First-principles data

At the r²SCAN level, Au2CuAl (C2/m) shows an absorption of a small sphere in water (400 to 700 nm) of 21 μm²/μm³ and an absorption of a small sphere in water (700 to 1350 nm) of 2.9 μm²/μm³. According to r²SCAN, YMgPtAu (F-43m) has an absorption of a small sphere in water (400 to 700 nm) of 37 μm²/μm³ and an absorption of a small sphere in water (700 to 1350 nm) of 2.3 μm²/μm³. At the r²SCAN level, OsRuEuP2 (No. 119) shows an absorption of a small sphere in water (400 to 700 nm) of 16 μm²/μm³ and an absorption of a small sphere in water (700 to 1350 nm) of 7.2 μm²/μm³. According to r²SCAN, Bi2In8Zn (No. 71) has an absorption of a small sphere in water (400 to 700 nm) of 6.9 μm²/μm³ and an absorption of a small sphere in water (700 to 1350 nm) of 1.6 μm²/μm³.